Simulation summary

r2SCAN+rVV10 predicts that the reaction O-H* + Si(NCO)4 → O-Si(NCO)3* + HNCO on a-SiO2 with an OH site density of 4.1 sites/nm² (1.45 nm² cell) (remark: one patch of a glass that a learned potential made; the slab has a lower form) has a lower bound on the saddle-point imaginary frequency of 421 1/cm and a ZPE correction to the transition-state energy, relative to the separated reactants of -0.09 eV.
r2SCAN+rVV10 gives the etch step (*Ge)3GeH + H2O(g) + H2O(g) → (*Ge)3Ge(OH) + H2(g) + H2O(g) (H2O replacing H, with a second H2O as the proton's relay) on Ge(111), with one H on each top Ge atom (1.25 nm² cell) a lower limit on the imaginary-mode frequency νi at the saddle point of 1186 1/cm.
r2SCAN+rVV10 predicts that the etch step (*Si)(*SiH)2SiF + HF(g) + H2O(g) → (*SiH)2SiF2 + *SiH + H2O(g) (HF breaking the Si-Si back bond, with H2O as the proton's relay) on slab of Si(110) whose top-layer atoms are each capped with one H (1.25 nm² cell) (remark: the saddle covers only part of the step) has a lower limit on the imaginary-mode frequency νi at the saddle point of 299 1/cm.